Calculated properties

Crystal; System; Functional; Remark; Result
polar Pca2₁ Hf₀.₅Zr₀.₅O₂ with anion-site N at 3.12% and charge-compensating O vacancies at 1.56% of the O sites; (001) thin film under -2% biaxial strain, one quasirandom Hf₁₆Zr₁₆O₆₁N₂ supercell; r2SCAN+rVV10; -; "effective coordination number of hafnium 6.7; mean bond length of hafnium atoms 2.118 angstrom; effective coordination number of zirconium 6.7; mean bond length of zirconium atoms 2.127 angstrom; effective coordination number of oxygen 3.4; mean bond length of oxygen atoms 2.121 angstrom"
tetragonal (P42/nmc) HfO2 with Se on 1.56% of the anion sites; stress-free, Hf32O63Se cell; r2SCAN+rVV10; the tetragonal cell is distorted, and is tetragonal only on average; "effective coordination number of hafnium 6.3; mean bond length of hafnium atoms 2.125 angstrom; effective coordination number of oxygen 3.2; mean bond length of oxygen atoms 2.126 angstrom; effective coordination number of selenium 3.9; mean bond length of selenium atoms 2.568 angstrom"
HfO₂ in the monoclinic P21/c phase, anion-doped with S on 1.56% of anion sites; no external stress, supercell composition Hf₃₂O₆₃S; r2SCAN+rVV10; -; "effective coordination number of hafnium 6.7; mean bond length of hafnium atoms 2.132 angstrom; effective coordination number of oxygen 3.4; mean bond length of oxygen atoms 2.130 angstrom; effective coordination number of sulfur 3.2; mean bond length of sulfur atoms 2.445 angstrom"